- cubic boron nitride, carbon-vacancy pair (CB–VN), in its lowest form at each charge: DD-r2SCAN (remark: not checked against measurements) relaxation volume ΔV_rel of the +1 charge state, Fermi energy at the valence band edge -1.6 Å3, relaxation volume in charge state +1 with the Fermi level at the conduction band minimum -1.0 Å3, strain derivative of the defect formation energy, dE_f/dε, for biaxial tension in the (001) plane, q = +1, EF at the VBM 66 meV/%, strain derivative of the defect formation energy for uniaxial stress along [110] (tensile strain positive), charge state +1, EF at the VBM, minimum over defect orientations -27 meV/%, formation energy change per unit tensile strain under [110] uniaxial stress, highest value over orientations, q = +1, EF at the valence band maximum 94 meV/%
- rutile germania (P42/mnm), fluorine-vacancy pair (FO–VO), in its lowest form at each charge: HSE06 (remark: not checked against measurements) relaxation volume ΔV_rel of the +1 charge state, Fermi energy at the valence band edge 4.1 Å3, relaxation volume in charge state +1 with the Fermi level at the conduction band minimum 12.5 Å3, strain derivative of the defect formation energy, dE_f/dε, for biaxial tension in the (001) plane, q = +1, EF at the VBM -201 meV/%, formation energy strain slope, uniaxial tension ∥ [100], q = +1, EF − E_VBM = 0 -55 meV/%
- cubic yttria, fluorine atom occupying an oxygen lattice site (FO), in its lowest form at each charge: r2SCAN (remark: not checked against measurements) relaxation volume ΔV_rel of the +1 charge state, Fermi energy at the valence band edge 1.0 Å3, relaxation volume in charge state +1 with the Fermi level at the conduction band minimum 5.3 Å3, lower bound over defect orientations of the formation energy change per unit tensile biaxial strain in the (001) plane, charge +1, Fermi level at VBM -13 meV/%, max. slope of formation energy vs. (001) biaxial tensile strain across orientational variants of the defect, q = +1, EF = VBM -2 meV/%, strain derivative of the defect formation energy for uniaxial stress along [110] (tensile strain positive), charge state +1, EF at the VBM, minimum over defect orientations -6 meV/%, formation energy change per unit tensile strain under [110] uniaxial stress, highest value over orientations, q = +1, EF at the valence band maximum 7 meV/%
- fcc iridium (Fm-3m), substitutional silicon atom (SiIr): r2SCAN (remark: the same calculation in PBEsol missed its lab check) Ω_rel -1.8 Å3, dE_f/dε for biaxial strain in the (111) plane, tension positive 61 meV/%, dE_f/dε (uniaxial stress ∥ [100], tensile ε > 0) 18 meV/%
- ordered Hf0.5Zr0.5O2 (Pc), aluminum-vacancy pair (AlZr–VO), an ordered alloy, in its lowest form at each charge: r2SCAN (remark: not checked against measurements) relaxation volume ΔV_rel of the -1 charge state, Fermi energy at the valence band edge -6.5 Å3, relaxation volume in charge state -1 with the Fermi level at the conduction band minimum -8.6 Å3, strain derivative of the defect formation energy, dE_f/dε, for biaxial tension in the (001) plane, q = -1, EF at the VBM 88 meV/%, formation energy strain slope, uniaxial tension ∥ [100], q = -1, EF − E_VBM = 0 31 meV/%
- cubic scandia (Ia-3), vacancy-hydrogen pair (V_Sc–H_i), in its lowest form at each charge: DD-r2SCAN (remark: not checked against measurements) relaxation volume ΔV_rel of the -2 charge state, Fermi energy at the valence band edge 5.0 Å3, relaxation volume in charge state -2 with the Fermi level at the conduction band minimum 2.4 Å3, lower bound over defect orientations of the formation energy change per unit tensile biaxial strain in the (001) plane, charge -2, Fermi level at VBM -105 meV/%, max. slope of formation energy vs. (001) biaxial tensile strain across orientational variants of the defect, q = -2, EF = VBM -30 meV/%, strain derivative of the defect formation energy for uniaxial stress along [110] (tensile strain positive), charge state -2, EF at the VBM, minimum over defect orientations -47 meV/%, formation energy change per unit tensile strain under [110] uniaxial stress, highest value over orientations, q = -2, EF at the valence band maximum 20 meV/%
- Al (aluminum) (Fm-3m), substitutional lithium atom (LiAl): RPBE (remark: the same calculation in PBEsol missed its lab check) Ω_rel -0.8 Å3, dE_f/dε for biaxial strain in the (111) plane, tension positive 4 meV/%, dE_f/dε (uniaxial stress ∥ [100], tensile ε > 0) 1 meV/%
- monoclinic ZrO2 (P21/c), C on O's site next to C on O's site, in its lowest form at each charge: HSE06 (remark: not checked against measurements) relaxation volume ΔV_rel of the 0 charge state 8.6 Å3, slope of the defect formation energy versus biaxial strain in the (001) plane (tensile positive) for charge state 0 -53 meV/%, dE_f/dε (uniaxial stress ∥ [100], tensile ε > 0, q = 0) 16 meV/%